formula, symmetry, method, result
Sr2Cu2Sn3, Cmcm, DFT-r2SCAN, resistivity times mean free path along worst axis 50.1 ×10⁻¹⁶ Ω m²
Sr2TaMoO6, P21/c, r2SCAN+U, "electrons per atom (filled shells, Ta 5d) 2.4; band centre from the valence band top (filled shells, Ta 5d) -5.35 eV; electrons per atom (filled shells, Mo 4d) 4.1; band centre from the valence band top (filled shells, Mo 4d) -3.17 eV; electrons per atom (filled shells, O 2p) 5.1; band centre from the valence band top (filled shells, O 2p) -3.95 eV"